HfNbS4 (P2/m, no. 10), Sb_Nb center, site fraction 1/4
functional: PBE+D3(BJ)
substitution energy: 2.47 eV

SnGe3Si2N8 (Pm, no. 6)
functional: BLYP+D3
theoretical width of the largest electronic gap close to E_F: 2.504 eV
theoretical HOMO-LUMO gap: 2.504 eV